{"compound": "Al vacancy with 2 added H atoms near the amorphous Al2O3/amorphous InGaZnO4 interface", "system": "1.8 Å into the amorphous Al2O3 from interface 1", "method": "HISS", "remark": "one site in one model; the same calculation in HSE06 missed its lab check", "thermodynamic charge-state transition energy (+1/0) measured from the valence band top of amorphous InGaZnO4 [eV]": 1.12, "thermodynamic charge-state transition energy (0/-1) measured from the valence band top of amorphous InGaZnO4 [eV]": 1.26}